Computed values

| Compound | Case | Theory | Remark | 7th highest harmonic frequency of the guest (host atoms fixed) [1/cm] | 8th highest harmonic frequency of the guest (host atoms fixed) [1/cm] |
|---|---|---|---|---|---|
| low-density non-crystalline SiO2 | one CO2 molecule, at one cell's bottleneck, in a ring of 9 Si and 9 O atoms, centred 2.81 Å from the nearest atom of the undisturbed glass, closest contact O to O 2.72 Å, at the transition state | r2SCAN+rVV10 | the glass is a bond-switching model | 80 | 70 |